Calculated properties

An O atom (neighbours Ga at 1.87 Å (which has 4 O), Zn at 1.97 Å (4 O), Zn at 2.04 Å (4 O), Zn at 2.16 Å (3 O); 2.62 Å from the defect) at an O vacancy holding two H (charge 0; as two H on metals; the missing O was bonded to 3 In and 1 Zn; nearest metals In at 1.8 Å, Zn at 2.0 Å, In at 2.2 Å, In at 2.6 Å and Ga at 3.5 Å) in amorphous InGaZnO4 was studied in HSE06 ΔSCF on r2SCAN geometries (remark: not checked against measurements; a learned potential made the glass; includes a lasting rearrangement of the glass), where its core-level O 1s binding-energy shift (relative to its element's mean in the defect-free film) equals 0.59 eV.